Simulation summary

compound; symmetry; theory; result
MgK2SiTeSe3; Cm; GGA-PBEsol; E_f -0.93 eV atom⁻¹
Ir5CoAl4; P4/mmm; OFR2; "mean density of states in a window of roughly ±0.2 eV centred on EF 0.394 states/eV per atom; DOS spin polarization near EF -45.81 %; maximum site-projected spin moment 2.020 μB"